Simulation summary

| compound | symmetry | system | method | result |
|---|---|---|---|---|
| LuInAl2O6 | P4/mmm, no. 123 | lattice fixed to that of LuBiAl2O6 | GGA-PBEsol | D(E) averaged from about 0.2 eV below to about 0.2 eV above EF 0.118 states/eV per atom |
| Co2NiAl5 | I4mm, no. 107 | - | r2SCAN+rVV10 | D(E) averaged from about 0.2 eV below to about 0.2 eV above EF 0.511 states/eV per atom |
| ZrTaNi2Ge4 | P4mm | +1.2% shear strain between [001] and [100] | LDA | D(E) averaged from about 0.2 eV below to about 0.2 eV above EF 0.764 states/eV per atom |
| Mn3FeAl4 | P4/mmm, no. 123 | - | LDA | D(E) averaged from about 0.2 eV below to about 0.2 eV above EF 0.794 states/eV per atom; spin polarization P close to the Fermi level -55.47 %; highest spin moment of any atom 1.890 μ_B |
| Ni5GaP | P4/mmm, no. 123 | -0.8% isotropic strain within the (100) plane | HSE12 | D(E) averaged from about 0.2 eV below to about 0.2 eV above EF 0.084 states/eV per atom; E_strained − E_unstrained 1.450 meV per atom; average of the two in-plane principal stresses (tension taken as positive) -2.640 GPa |
| WRh2Ga | I4/mmm, no. 139 | - | r²SCAN | D(E) averaged from about 0.2 eV below to about 0.2 eV above EF 0.670 states/eV per atom; average electron speed at the Fermi level 3.488 10⁵ m/s |
| Au4Ge | I4/m, no. 87 | lattice fixed to that of Au4Sn | HISS+SOC | D(E) averaged from about 0.2 eV below to about 0.2 eV above EF 0.290 states/eV per atom |
| Mg2Sc2Li | I4/mmm, no. 139 | +2% isotropic strain within the (100) plane | WC | D(E) averaged from about 0.2 eV below to about 0.2 eV above EF 1.084 states/eV per atom |
| Hf2TaW6 | C2/m, no. 12 | - | r²SCAN | D(E) averaged from about 0.2 eV below to about 0.2 eV above EF 0.726 states/eV per atom |
| VCu3 | Fm-3m, no. 225 | - | GGA-PBEsol | D(E) averaged from about 0.2 eV below to about 0.2 eV above EF 0.549 states/eV per atom; average electron speed at the Fermi level 2.834 10⁵ m/s; modulus of rigidity (Hill average) 59.87 GPa; aggregate Young's modulus Y (VRH) 161.9 GPa; ν (Hill average) 0.352 |
| Ti3PbO | Pm-3m | - | rVV10+SOC | D(E) averaged from about 0.2 eV below to about 0.2 eV above EF 1.192 states/eV per atom; highest spin moment of any atom 0.489 μ_B; maximum absolute m_orb over all atomic sites 0.011 μ_B |
| Hf2FeCo6 | C2/m, no. 12 | +2% isotropic strain within the (010) plane | GGA-PBEsol | D(E) averaged from about 0.2 eV below to about 0.2 eV above EF 1.373 states/eV per atom; spin polarization P close to the Fermi level -52.37 %; highest spin moment of any atom 1.957 μ_B; average of the two in-plane principal stresses (tension taken as positive) 6.038 GPa |